First-principles data

Sn3V (space group I4/mmm, No. 139)
functional: HISS
remark: doubtful: differences from other cells or methods may come from unequal k-meshes, smearings or other settings
largest spin moment on one atom: 3.159 μB

MoSrF6 (space group P312, No. 149), +0.8% biaxial strain parallel to (11-20)
functional: HLE17
largest spin moment on one atom: 1.787 μB

Mn2GeSe4 (space group Cmmm, No. 65), with the lattice vectors of Mn2SnSe4
functional: HISS
largest spin moment on one atom: 4.640 μB

Ba2RuZnO6 (space group Fm-3m), +1% uniaxial strain along [111]
functional: HSE06
remark: not the ground state; doubtful: the cells may be in different spin or electronic states, so their differences needn't come from the stated change
largest spin moment on one atom: 1.268 μB
uniaxial stress, positive in tension: 1.603 GPa

iron tetrafluoride (space group Cmmm, No. 65), uniaxially strained by +1.5% along [100]
functional: HSE06
remark: not the ground state
largest spin moment on one atom: 3.333 μB

VKI3 (space group P63/mmc, No. 194)
functional: B3LYP
remark: not the ground state
largest spin moment on one atom: 2.826 μB

Cs2PuBrCl5 (space group Cm)
functional: r2SCAN
largest spin moment on one atom: 4.348 μB

NiNb2O6 (space group C2/m)
functional: PBEsol+SOC
largest spin moment on one atom: 1.579 μB
largest orbital moment on one atom, in size: 0.169 μB

MnZrSr2O6 (space group Fm-3m, No. 225)
functional: DD-PBE0
remark: not the ground state
largest spin moment on one atom: 2.806 μB

AlCrS3 (space group Cmc21, No. 36)
functional: r²SCAN+rVV10
largest spin moment on one atom: 2.892 μB

NiCu2SiO4 (space group P2/m, No. 10), uniaxially strained by -0.8% along [001]
functional: PBE0
largest spin moment on one atom: 1.710 μB
energy relative to the unstrained cell: 0.559 meV/atom
uniaxial stress, positive in tension: -2.190 GPa

Fr2RhF5 (space group P4/mmm), -3% biaxial strain in the (001) plane
functional: r²SCAN+D3(BJ)
largest spin moment on one atom: 0.000 μB
energy relative to the unstrained cell: 5.730 meV/atom
mean in-plane stress, positive in tension: -1.394 GPa

VZn2O4 (space group Fd-3m, No. 227)
functional: r2SCAN
largest spin moment on one atom: 0.880 μB

MgRhF6 (space group R-3)
functional: HISS
largest spin moment on one atom: 0.716 μB

AuCoSr2P2 (space group P-6m2, No. 187)
functional: HSE06
remark: doubtful
largest spin moment on one atom: 2.033 μB

FeYSr2O6 (space group Fm-3m, No. 225)
functional: vdW-DF2
remark: not the ground state
largest spin moment on one atom: 2.315 μB

Mn2RuC6As6 (space group P-31m)
functional: HISS
largest spin moment on one atom: 4.605 μB

copper niobate (space group P-1, No. 2)
functional: PBEsol+U
remark: not the ground state
largest spin moment on one atom: 0.746 μB
hole mass (harmonic mean over directions): 1.177 m_e

NiMgO2 (space group I41/amd, No. 141), (001) in-plane biaxial strain of +2%, no out-of-plane cell relaxation
functional: r2SCAN
remark: not the ground state
largest spin moment on one atom: 1.691 μB
energy relative to the unstrained cell: 9.739 meV/atom
mean in-plane stress, positive in tension: 8.013 GPa

La2FeAlO6 (space group I4/m), +1.5% biaxial strain in the (001) plane
functional: HISS
remark: not the ground state
largest spin moment on one atom: 4.198 μB
energy relative to the unstrained cell: 5.384 meV/atom
mean in-plane stress, positive in tension: 4.920 GPa

CdMnIn2F6 (space group Fm-3m, No. 225)
functional: rev-vdW-DF2
remark: not the ground state
largest spin moment on one atom: 4.487 μB

copper metasilicate (space group Pmma, No. 51), uniaxially strained by +3% along [010]
functional: LDA+U
remark: not the ground state
largest spin moment on one atom: 0.701 μB

CuNbVO6 (space group P1)
functional: vdW-DF-C09
largest spin moment on one atom: 0.530 μB

V2Mg2IBr7 (space group Cm, No. 8)
functional: r²SCAN+D3(BJ)
remark: not the ground state
largest spin moment on one atom: 2.699 μB

HfVTi2S8 (space group P3m1), on the lattice of HfZrTi2S8
functional: r²SCAN+rVV10
largest spin moment on one atom: 1.307 μB

CuMoFr2I6 (space group Fm-3m, No. 225), P = 0.5 GPa
functional: HSE06
remark: not the ground state
largest spin moment on one atom: 2.602 μB

Cr4MnCaSe8 (space group F-43m, No. 216), uniaxially strained by +0.5% along [111]
functional: HLE16
largest spin moment on one atom: 4.523 μB

MoKCs2Br6 (space group Fm-3m, No. 225)
functional: PBEsol
largest spin moment on one atom: 2.234 μB

Cd2MnS3 (space group P63mc)
functional: LDA
remark: not the ground state
largest spin moment on one atom: 4.194 μB

TaFeSrBaO6 (space group F-43m, No. 216)
functional: LDA
remark: not the ground state
largest spin moment on one atom: 3.710 μB

rutile VO2 (space group P42/mnm), at 2.5 GPa
functional: HSE12s
largest spin moment on one atom: 0.881 μB

RhHgF6 (space group R-3, No. 148)
functional: r2SCAN
largest spin moment on one atom: 0.643 μB